DFT results

## HfO2:Ho (Pca2₁, 6.25% cation-site substitution, 1.56% of O sites vacant for charge balance), zero pressure, one Hf30Ho2O63 SQS
r²SCAN+rVV10 results
mean Bader charge on Ho atoms: 2.19 e
mean Bader charge on Hf atoms: 2.73 e
mean Bader charge on O atoms: -1.37 e